Simulation summary

crystal & space group & theory & mass density [g/cm^3] & signed distance to the hull of all other phases (positive above) [meV per atom] & cohesive energy per atom [eV/atom] & total DOS at the Fermi energy [per eV per atom] \\
\hline
Ir$_5$Ru & Cmmm, no. 65 & r2SCAN & 20.90 & -4 & 7.00 & 0.76 \\